Computed values

Experimentally, UB2 (P6/mmm) has a work function of 3.3 eV (thermionic emission). According to r²SCAN+D4+SOC, the (10-11) surface of AlB2-type uranium diboride (11.0 Å film) has a WF of 3.23 eV. At the LAK level, B2CSe (space group I-42d, no. 122) shows a photon energy at which the absorption coefficient reaches 10 μm⁻¹ of 4.342 eV, a spectral reflectance at 589 nm of 23.71 %, a real refractive index (589 nm) of 2.898, an extinction coefficient k at 589 nm of 0.002, a real refractive index (193 nm) of 3.925 and an extinction coefficient k at 193 nm of 2.427. According to PBEsol, a neutral vacant tellurium site (Va_Te) (next to 1 Hf and 2 Nb) in a sheet of hafnium niobium telluride (Hf2NbTe6) (27-atom cell, from the pure elements) has an E_f of 1.94 eV. At the OFR2 level, neutral antisite bismuth on the platinum sublattice (Bi_Pt) (site 4 of 4) in Pt9Sn2Bi intermetallic (space group P4/mmm, no. 123) (24-atom cell) shows a density of states within about 0.4 eV of the Fermi energy of 0.539 states/eV per atom. At the HSE03 level, the (10-10) surface of Fe7Co2 intermetallic (space group P-3m1, no. 164) (13.7 Å film) shows a calculated bandgap energy of 0.00 eV. According to HISS+SOC, a (11-20) film of cesium platinum fluoride (CsPtF6) (about 8 Å thick (on the ordered crystal's own axes), with Br for the outermost F) has a density of states within about 0.2 eV of the Fermi energy of 0.537 states/eV per atom. According to HSE06, LaPtAlSi2 (space group I4mm) (remark: doubtful: it includes the strain energy of another functional's geometry) has a formation energy from the elements of -0.93 eV/atom. According to PBEsol, Ni4MnFe3 intermetallic (space group I4/mmm, no. 139) (remark: doubtful: the cell and its end members may not have kept one structure) has an excess enthalpy over a mechanical mixture of P4/mmm NiFe and P4/mmm NiMn of 11.11 meV per atom. According to HSE03, substitutional indium on the platinum site (In_Pt) in Cu3Au-type Pt3Sn (1 in 24) has a density of states within about 0.4 eV of the Fermi energy of 0.273 states/eV per atom. At the r²SCAN+D3(BJ) level, a neutral Ga vacancy (site 1 of 4) in In4Ga4SeTe7 (space group Pm) (32-atom cell) shows a mean outward displacement of first-shell atoms from the defect site of -0.575 Å and a largest displacement of a host atom of 1.632 Å. At the HSE06 level, a (101) film of hafnium silicide (Hf3Si2) (about 8 Å thick, with Zr for the outermost Hf) shows a calculated bandgap energy of 0.00 eV. According to BLYP, SrY4Rh5 intermetallic (space group P4/mmm, no. 123) (remark: doubtful: it includes the strain energy of another functional's geometry) has a formation energy from the elements of -0.86 eV/atom. At the HSE06 level, substitutional vanadium on the niobium site in TaNbWCo9 intermetallic (space group C2, no. 5) (1 in 4) (remark: doubtful: it includes the strain energy of another functional's geometry) shows a substitution energy E_sub of 0.27 eV. According to LDA, substitutional lead on the gallium site (Pb_Ga) in a sheet of ordered In0.75Ga0.25Se0.75S0.25 (1 in 4) has a WF of 5.26 eV. At the HSEsol level, the (100) surface of SrPdAl3 intermetallic (space group I4mm, no. 107) (8.7 Å film) shows a WF of 3.79 eV. At the PET-MAD-S 1.6 (machine-learned potential) level, Na3TeF (space group Pm-3m, no. 221) shows a G_VRH of 29.57 GPa, a VRH-averaged elastic modulus E of 69.34 GPa, a C11 of 83.35 GPa, a C12 of 11.24 GPa, a C44 of 25.90 GPa and a Hill-averaged Poisson ratio of 0.172. At the r2SCAN level, the (010) surface of YNbO4 (space group P2/c) (5.4 Å film) shows a surface energy per unit area of 1.43 J/m^2. At the r2SCAN level, a neutral vacant indium site (Va_In) in indium nickel antimonide (InNiSb) (space group F-43m, no. 216) (24-atom cell) (remark: doubtful) shows a density of states within about 0.4 eV of the Fermi energy of 0.395 states/eV per atom. At the r2SCAN level, the (100) surface of ordered Mg0.5Cd0.5O (space group Pmmn, no. 59) (9.4 Å film) shows a surface energy per unit area of 1.78 J/m^2. At the PBEsol+U level, V substituting for Mg in MgO (space group Fm-3m) (1 in 27) shows a total spin magnetic moment of the cell of 3 μB and a maximum local spin moment of 2.440 μB. Experiment gives PdS (P42/m) a band gap of 1.6 eV. According to r2SCAN, palladium monosulfide (PdS) (space group P63/mmc, no. 194) has a calculated bandgap energy of 0.00 eV. At the PBEsol level, Ti2MoFe intermetallic (space group P4/mmm, no. 123) shows a B_0 of 196 GPa. According to r²SCAN-L, substitutional hafnium on the lanthanum site (Hf_La) in LaAg2Al3 intermetallic (space group P6/mmm, no. 191) (1 in 9) (remark: doubtful: it includes the strain energy of another functional's geometry) has a substitution energy E_sub of 2.29 eV. At the AM05 level, CaNb2Ru3 intermetallic (space group P4/mmm, no. 123) shows a calculated bandgap energy of 0.00 eV. According to r2SCAN, ordered ZrRhSb0.5As0.5 (space group P-4m2, no. 115) has an atomic volume of 19.8 Å³/atom. At the PBEsol level, the (010) surface of silver cadmium gallium selenide (AgCd2GaSe4) (space group Cm, no. 8) (10.4 Å film) shows an EA of 4.44 eV. According to r2SCAN, a (001) film of Y2PtSi (about 7 Å thick (on the ordered crystal's own axes), with Sc for the outermost Y) has a WF of 3.14 eV. According to r²SCAN+D3(BJ), substitutional tin on the antimony site (Sn_Sb) (site 2 of 2) in ordered ScAs0.25Sb0.75 (space group Cmmm, no. 65) (1 in 12) has a density of states within about 0.4 eV of the Fermi energy of 0.194 states/eV per atom. At the r2SCAN level, a neutral N vacancy (site 1 of 7) in Y2Sc4InN7 (space group Imm2) (28-atom cell, from the pure elements) shows an E_f of 2.76 eV. At the PBEsol level, substitutional palladium on the copper site (Pd_Cu) in 2H-copper aluminum dioxide (space group P63/mmc, no. 194) (1 in 8) (remark: doubtful: the moment doesn't fit the electron count, so bands are partly filled on this k-mesh) shows a total spin magnetic moment of the cell of 0.875 μB and a maximum local spin moment of 0.263 μB. According to DD-r²SCANH, Si9C (space group I-4, no. 82) has a calculated max. energy gap near E_F of 1.304 eV and a calculated energy separation between the highest filled and lowest empty states of 1.304 eV. According to HSE06, the (010) surface of Y3Sn7 intermetallic (space group Cmmm, no. 65) (13.1 Å film) has a calculated bandgap energy of 0.00 eV.